matlockite-type PbFBr, 2D form, 2 layers by rev-vdW-DF2 → E$_{vac}$ − E$_{CBM}$ 4.50 eV
(11$\bar{2}$0) rhombohedral Na$_{2}$TaNbO$_{6}$ surface (space group R$\bar{3}$), 11.0 Å film by PET-OMat-S (machine-learned potential) → surface energy per unit area 0.80 J/m^2
(10$\bar{1}$0) hexagonal TaN surface (space group P6$_{3}$/mmc), 10.1 Å film by PBE → electronic density of states near the Fermi level (within about 0.2 eV) 0.293 states/eV per atom
MoO$_{3}$-II (space group P2$_{1}$/m) by rev-vdW-DF2 → calculated VBM–CBM gap 1.76 eV [measured: MoO3 (Pnma): band gap = 2.9 eV (crystalline)]
LaGe2NbO8 (space group I-4m2) by LDA → average volume per atom 12.3 Å³/atom
Ga$_{6}$Te$_{3}$Se$_{2}$S, 2D form by SCAN (remark: doubtful) → E$_{vac}$ − E$_{CBM}$ 3.62 eV
NaBiS2 (space group Fdd2), (100) surface, 10.2 Å film by PBE+D3(BJ) → valence band maximum below the vacuum level 4.91 eV
(110) GaAs surface, 10.2 Å film by PBE → nearest-neighbor distance averaged over all atoms 2.482 Å, slab thickness between the outermost nuclei 8.627 Å, shortest interatomic contact 2.463 Å
monoclinic BiSbS$_{3}$ (space group C2/m) by PBE+D3(BJ) → average volume per atom 24.0 Å³/atom
alpha-HgI$_{2}$ (space group P4$_{2}$/nmc), 2D form, 3 layers by r2SCAN+D3(BJ) → E$_{vac}$ − E$_{CBM}$ 4.56 eV
(11$\bar{2}$0) trigonal Al$_{2}$CS surface (space group P3m1), 3.4 Å film by PBE → valence band maximum below the vacuum level 5.26 eV
(010) FeB-type TiSi surface, 3.6 Å film by PBE → surface energy per unit area 1.94 J/m^2